Simulation summary

compound & case & theory & remark & result \\
\hline
amorphous SiO$_2$ bearing 1.4 free OH groups per nm² & ligand transfer O* + COF2 → O-COF* + F*, which hands F to a top Si atom (originally bonded to 4 O), cell area 1.45 nm² & transition-state theory on ωB97M-V//r2SCAN+rVV10 & not checked against measurements; one patch of a glass that a learned potential made; the site is in a strained three-membered ring; the surface is metastable, as it has a lower form & log10 of the reaction rate per free site (s⁻¹) from the gas at 1 Torr and 150 °C -11.7; log10 of the reaction rate per free site (s⁻¹) from the gas at 1 Torr and 250 °C -9.2; log10 of the reaction rate per free site (s⁻¹) from the gas at 1 Torr and 350 °C -7.6; log10 of the first-order rate constant in s⁻¹ for reaction of the adsorbed reactant at 150 °C -4.8; log10 of the first-order rate constant in s⁻¹ for reaction of the adsorbed reactant at 250 °C -1.7; log10 of the first-order rate constant in s⁻¹ for reaction of the adsorbed reactant at 350 °C 0.4 \\
H-covered Ge(111) & reaction Si2Cl6(g) + H* → SiCl3* + SiHCl3(g) (exchange with a surface group; the two bonds swap partners) at a surface Ge atom, 1.25 nm² cell & transition-state theory on r2SCAN+rVV10 & not checked against measurements & log10 of the reaction rate per free site in s⁻¹ from the gas at 1 Torr and 300 °C -16.1; log10 of the reaction rate per free site in s⁻¹ from the gas at 1 Torr and 400 °C -13.6; log10 of the reaction rate per free site in s⁻¹ from the gas at 1 Torr and 500 °C -11.7; log₁₀ of the first-order rate constant for reaction from the adsorbed state, in s⁻¹, at 300 °C -6.4; log₁₀ of the first-order rate constant for reaction from the adsorbed state, in s⁻¹, at 400 °C -3.6; log₁₀ of the first-order rate constant for reaction from the adsorbed state, in s⁻¹, at 500 °C -1.5 \\